Simulation summary

TASK gives an In vacancy near the interface of Al2O3 on As-terminated In0.5Ga0.5As(001) (5.4 Å into the In0.5Ga0.5As from interface 2, the lower As-terminated (001) face of In0.5Ga0.5As against Al2O3, at a site bonded to 4 As) (remark: one site in one model; a metastable level in HSE06; the same calculation in HSE06 missed its lab check) a (-2/-3) charge transition level above the VBM of In$_{0.5}$Ga$_{0.5}$As of 0.74 eV.